otherwise H-covered Si(001)-2×1 with rebonded SB steps, reaction Si4H10(g) → Si2H5* + Si2H5* (dissociative adsorption) at two neighbouring rebonded atoms at a step's foot (bare Si and bare Si), 4.73 nm² cell | r²SCAN+rVV10 | length of the new Si-Si bond in the product (shorter of two): 2.34 Å | length of the new Si-Si bond in the product (longer of two): 2.36 Å